Calculated properties

Measurements on undoped CdTe (cubic, F-43m) find a band gap of 1.44 eV (direct). DD-RSH-CAM gives a Gd substitutional on Cd (GdCd) in CdTe (1 in 16) a theoretical width of the largest electronic gap close to EF of 1.504 eV, a total spin moment per cell of 6 Bohr magnetons and a largest on-site spin moment of 6.997 Bohr magnetons.